Task: estimate the HSE06 result for WPtCu (P4/nmm).
Answer: density of electronic states g(E) within roughly 0.2 eV on either side of the Fermi level 0.333 states/eV per atom